Computed values

r²SCAN run on Ba2KO6I (space group R-3, rhombohedral) finished: median optical transition energy = 10.01 eV
TASK run on LaYbH2O4 (space group Pm) (remark: 4f levels left out) finished: median optical transition energy = 11.80 eV
GGA-PBEsol run on MgHf2O5 (space group Cmcm) finished: median optical transition energy = 9.041 eV
GGA-PBEsol run on BaLi2SiO4 (space group I-42m, tetragonal), +2% biaxial strain in the (100) plane finished: median optical transition energy = 10.24 eV, ΔE vs. the undeformed cell = 3.479 meV per atom, half-trace of the in-plane stress tensor (compression negative) = 2.439 GPa
r²SCAN run on Bi2Ca5O2 (space group P4/mmm, tetragonal), +2.4% biaxial strain in the (001) plane finished: median optical transition energy = 4.061 eV, ΔE vs. the undeformed cell = 10.41 meV per atom, half-trace of the in-plane stress tensor (compression negative) = 2.896 GPa
WC run on ordered In0.25Al0.75As0.75P0.25 (space group Amm2, orthorhombic), +4.5% shear strain between [100] and [001] finished: median optical transition energy = 4.107 eV
GGA-PBEsol run on ordered Zn0.5Cd0.5S0.25Se0.75 (space group P-421m, tetragonal) finished: median optical transition energy = 5.072 eV, m_h* (harmonic average over directions) = 0.209 m0
r²SCAN run on AgBGeO4 (space group I-4) finished: median optical transition energy = 10.78 eV
GGA-PBEsol run on tetragonal WCaO4, +6.75% shear strain between [110] and [001] finished: median optical transition energy = 8.015 eV, ΔE vs. the undeformed cell = 5.064 meV per atom, shear stress τ = 1.824 GPa
HSE06+D3(BJ) run on YInCl6 (space group C2/c) finished: median optical transition energy = 10.19 eV
HSE06+BSE run on 2H-WSe2 (space group P63/mmc) finished: median optical transition energy = 3.907 eV
r2SCAN+rVV10 run on MgCd2Zn2O5 (space group I-4m2) finished: median optical transition energy = 6.161 eV
GGA-PBEsol run on SnSc2CdO6 (space group R3, rhombohedral), -1% uniaxial strain along [0001] finished: median optical transition energy = 7.470 eV, ΔE vs. the undeformed cell = 0.708 meV per atom, axial stress under uniaxial loading (tensile positive) = -1.622 GPa
r2SCAN+D3(BJ) run on Ti2Cl3Br3 (space group Amm2) finished: median optical transition energy = 3.645 eV
TPSS run on Mg2As2O7 (space group C2/m, monoclinic), on the lattice of Mg2Ta2O7 finished: median optical transition energy = 9.391 eV
GGA-PBEsol run on SrBi2O6 (space group P-31m), +1% uniaxial strain along [11-20] finished: median optical transition energy = 6.748 eV, ΔE vs. the undeformed cell = 0.496 meV per atom, axial stress under uniaxial loading (tensile positive) = 1.104 GPa
GGA-PBEsol run on LaSeO (space group Cmce, orthorhombic) finished: median optical transition energy = 4.498 eV
r2SCANh run on IrAsTe (space group Pca21, orthorhombic) finished: median optical transition energy = 4.393 eV
mBJ run on perovskite BiSrO3, -1.5% biaxial strain in the (010) plane finished: median optical transition energy = 4.621 eV
r²SCAN run on ilmenite-type VCuO3 (space group R-3, rhombohedral) finished: median optical transition energy = 1.540 eV
B1WC run on InAgTe2 (space group P21, monoclinic) finished: median optical transition energy = 4.089 eV
r²SCAN run on ZnSb2SeSCl2 (space group Cm, monoclinic) finished: median optical transition energy = 4.553 eV
MS1 run on Ca5B3O9F (space group Cm), +6.75% shear strain between [100] and [010] finished: median optical transition energy = 11.14 eV
HSE run on In2CuNaSe4 (space group C2, monoclinic) finished: median optical transition energy = 5.353 eV